With r2SCAN meta-GGA, we obtain for TiMo3Se3Te5 (P1) an electronic density of states near the Fermi level (within about 0.4 eV) of 0.420 states/eV per atom.

With HSE03, we obtain for the PdNi4(110) surface (I4/m, #87) (8.0 Å thick film) (remark: doubtful: the run may have ended in a false, metastable or unconverged electronic or spin state) an E_vac − EF of 4.15 eV.

With r2SCAN meta-GGA, we obtain for a neutral vacancy on the Ni sublattice in FePt2Ni (P4/mmm, #123) (32-atom host supercell) an electronic density of states near the Fermi level (within about 0.4 eV) of 0.637 states/eV per atom, a spin polarization near EF of -53.89 %, a total spin magnetic moment of the cell of 40.21 μB and a maximum site-projected spin moment of 3.456 μB.

With DFT (PBEsol), we obtain for the (110) surface of TaFe (Pm-3m) (6.4 Å film) an average nearest-neighbour interatomic distance of 2.544 angstrom, an extent of the slab's atomic coordinates along the surface normal of 4.319 angstrom and a shortest nearest-neighbor distance of 2.460 angstrom.

With HSE06 hybrid DFT, we obtain for S substituting for N in Sr3MnN3 (P63/m) (1 in 12) (remark: doubtful: it includes the strain energy of another functional's geometry) a substitution energy E_sub of -1.72 eV.

Calculations on the (100) surface of Ti6CoCu (I4/mmm) (4.2 Å film) with r2SCAN meta-GGA yield an electronic density of states near the Fermi level (within about 0.2 eV) of 1.127 states/eV per atom.

Calculations on a neutral native Zn interstitial in Zr4ZnGa (I422, #97) (24-site supercell, all Δμ = 0 relative to the elemental phases) with HSE06 hybrid DFT (remark: doubtful: it includes the strain energy of another functional's geometry) yield a defect formation enthalpy ΔHf of 2.06 eV.

With OFR2, we obtain for Cs2KHSe2O8 (C2/m, #12) an average volume per atom of 17.7 Å^3/atom.